{"formula": "freestanding MoS2 monolayer with adsorbed SiI4", "case": "intact molecule, surface coverage 0.72 nm^-2", "xc": "RPBE-D3//r²SCAN+rVV10", "remark": "not checked against measurements", "electronic adsorption energy ΔE_ads, exothermic negative [eV]": -0.65}
{"formula": "H2O on the hydroxylated (111) surface of cubic bixbyite Y2O3, 3.1 bridging OH nm⁻²", "case": "intact molecule, surface coverage 0.52 nm^-2", "xc": "HSE06-D3//r²SCAN+rVV10", "remark": "not checked against measurements; at best metastable, as a reacted form is lower in r2SCAN+rVV10; a bond of the surface opens", "electronic adsorption energy ΔE_ads, exothermic negative [eV]": -1.08}
{"formula": "SiHCl3 on low-cristobalite SiO2(101) with OSiMe3 and OH densities of 2.4 and 2.4 per nm², respectively", "case": "intact molecule, surface coverage 0.61 nm^-2", "xc": "HSE06-D3//r²SCAN+rVV10", "remark": "not checked against measurements; one of several forms of this termination", "electronic adsorption energy ΔE_ads, exothermic negative [eV]": -0.48}
{"formula": "adsorbed Al(CH3CH(CH2)CH3)3 on the aluminum-terminated (110) surface of Al3Ti", "xc": "r²SCAN+rVV10//rev-vdW-DF2", "remark": "the same calculation in rev-vdW-DF2 missed its lab check", "adsorbate binding energy (negative = attractive) [eV]": -1.15, "formation energy relative to Al(s), CH4(g) and H2(g) [eV]": 7.62}
{"formula": "SiCl4 adsorbed on Mo/Si-terminated tetragonal MoSi2(110)", "xc": "optB88-vdW//rev-vdW-DF2", "remark": "the same calculation in rev-vdW-DF2 missed its lab check", "adsorbate binding energy (negative = attractive) [eV]": -1.85, "energy of formation from HCl(g), SiH4(g) and H2(g) [eV]": -5.11}
{"formula": "hexafluorobutadiene adsorbed on bare RuAl(110)", "case": "coverage 1.00 per nm², intact", "xc": "r²SCAN+rVV10", "remark": "this method missed its lab check; at best metastable, as a reacted form is lower in r2SCAN+rVV10", "electronic adsorption energy ΔE_ads, exothermic negative [eV]": -2.75}
{"formula": "adsorbed Al(C2H5)F2 on Al/Ir-terminated IrAl(110)", "xc": "r²SCAN+rVV10//rev-vdW-DF2", "remark": "the same calculation in rev-vdW-DF2 missed its lab check", "adsorbate binding energy (negative = attractive) [eV]": -2.40, "formation energy ΔEf with respect to solid aluminum and gaseous CH4, HF and H2 [eV]": -3.52}
{"formula": "NH3 on an amorphous InGaZnO4 film surface with [OH] = 6.9 nm⁻²", "case": "intact molecule, surface coverage 0.86 nm^-2", "xc": "ωB97M-V//r²SCAN+rVV10", "remark": "not checked against measurements; one small patch, and a learned potential made the glass; the surface is metastable, as it has a lower form", "electronic adsorption energy ΔE_ads, exothermic negative [eV]": -0.98}